First-principles data

## SrCaAg4 in Cm
SevenNet-l3i5 (machine-learned potential) results
max. Γ phonon freq. (computed cell): 143.6 cm^-1
mixing energy relative to CaAg2 and SrAg2 in the Imma structure: 6.688 meV/atom

## SnGe4Se6 in C2/m
MACE-MPA-0 (machine-learned potential) results
max. Γ phonon freq. (computed cell): 191.8 cm^-1
mixing energy relative to Sn5Se6 and Ge5Se6 in the C2/m structure: -3.657 meV/atom

## CsKAu2Se2 in Amm2
PET-MAD-S 1.6 (machine-learned potential) results
max. Γ phonon freq. (computed cell): 227.8 cm^-1

## CaHN in Ama2
hybrid DFT (HSE06) results
max. Γ phonon freq. (computed cell): 3332 cm^-1

## HfO2 in Pbcn
DFT (r2SCAN) results
remark: doubtful: two programs disagree under PBEsol
max. Γ phonon freq. (computed cell): 786.8 cm^-1

## Hg2MgSe2Te in I-4m2
DFT-PBEsol results
max. Γ phonon freq. (computed cell): 272.1 cm^-1

## Sn2PbS2I2 in C2/m
DFT-PBEsol results
max. Γ phonon freq. (computed cell): 234.7 cm^-1
mixing energy relative to Pb3S2I2 and Sn3S2I2 in the C2/m structure: -2.418 meV/atom

## Ca2BrF3 in Pn-3m
r²SCAN+D3(BJ)-ATM results
max. Γ phonon freq. (computed cell): 383.0 cm^-1

## In3GaN2Sb2 in Cm
DFT-PBEsol results
remark: doubtful: differences from other cells or methods may come from unequal k-meshes, smearings or other settings
max. Γ phonon freq. (computed cell): 512.1 cm^-1

## Zn2HfTiN4 in P2/m
DFT (r2SCAN) results
max. Γ phonon freq. (computed cell): 692.0 cm^-1

## Cs2CaTeS in Ima2
PET-OMat-S (machine-learned potential) results
max. Γ phonon freq. (computed cell): 275.1 cm^-1

## Na5LiCl3Br3 in P1
DFT (r2SCAN) results
max. Γ phonon freq. (computed cell): 317.9 cm^-1
mixing energy relative to Li2ClBr and Na2ClBr in the P-4m2 structure: 3.084 meV/atom

## Ca2ClFAt2 in P-4m2
r²SCAN+D3(BJ) results
max. Γ phonon freq. (computed cell): 296.6 cm^-1

## CsRbGeCl4 in I4mm
PET-MAD-S 1.6 (machine-learned potential) results
max. Γ phonon freq. (computed cell): 199.9 cm^-1

## PtGaGe in F-43m
PET-MAD-S 1.6 (machine-learned potential) results
max. Γ phonon freq. (computed cell): 200.2 cm^-1

## ZnO in F-43m
HISS results
max. Γ phonon freq. (computed cell): 586.1 cm^-1

## AgHg2BSe4 in Pmn21
hybrid DFT (HSE06) results
max. Γ phonon freq. (computed cell): 579.3 cm^-1

## Zn2GeO4 in Cmc2_1
DFT-PBEsol results
max. Γ phonon freq. (computed cell): 672.8 cm^-1

## Zn2SnTe2Se2 in P2
DFT (r2SCAN) results
max. Γ phonon freq. (computed cell): 214.8 cm^-1
mixing energy relative to Zn2SnSe4 and Zn2SnTe4 in the P-42m structure: 17.38 meV/atom

## V2Ni in C2/m
SevenNet-0 (machine-learned potential) results
max. Γ phonon freq. (computed cell): 212.7 cm^-1

## CsBaBi in P4/nmm
hybrid DFT (HSE06) results
max. Γ phonon freq. (computed cell): 106.7 cm^-1

## La6SnPbO4 in Cmmm
SevenNet-0 (machine-learned potential) results
max. Γ phonon freq. (computed cell): 334.5 cm^-1

## MgSb2F12 in P-1
r²SCAN+D3(BJ) results
max. Γ phonon freq. (computed cell): 710.2 cm^-1

## PdCuP2 in P-3m1
PET-OMat-S (machine-learned potential) results
max. Γ phonon freq. (computed cell): 300.0 cm^-1

## CdZn5STe5 in Cm
hybrid DFT (HSE06) results
max. Γ phonon freq. (computed cell): 286.1 cm^-1

## BeCdSn2Sb4 in I-42m
DFT (r2SCAN) results
max. Γ phonon freq. (computed cell): 451.5 cm^-1

## CaLa2InS in P4/mmm
MACE-MPA-0 (machine-learned potential) results
max. Γ phonon freq. (computed cell): 344.5 cm^-1

## MnZnCl2 in C2/m, on the lattice of MnHgCl2
SevenNet-0 (machine-learned potential) results
remark: doubtful: it relaxed to a cell whose proportions differ from the given one's by over 8%
max. Γ phonon freq. (computed cell): 229.2 cm^-1

## CoMo3 in C2/m
PET-OMat-S (machine-learned potential) results
max. Γ phonon freq. (computed cell): 249.2 cm^-1

## Cr3Si-type Nb3Rh
DFT (r2SCAN) results
max. Γ phonon freq. (computed cell): 302.0 cm^-1
Voigt-Reuss-Hill Poisson ratio ν_VRH: 0.309
longitudinal sound velocity v_l (polycrystalline): 6.040 km s⁻¹
polycrystalline transverse sound velocity: 3.173 km s⁻¹
Debye temperature Θ_D from the average sound velocity: 410.6 K

## Na2H6PtO6 in P-3
rVV10 results
max. Γ phonon freq. (computed cell): 3375 cm^-1

## Na2AuCoO4 in Cm, -0.75% biaxial strain in the (100) plane
CHGNet 0.3.0+D3(BJ) (machine-learned potential) results
remark: doubtful: it relaxed to a cell whose proportions differ from the given one's by over 8%
max. Γ phonon freq. (computed cell): 552.1 cm^-1
E_strained − E_unstrained: 0.386 meV/atom
average in-plane stress (tensile positive): -0.629 GPa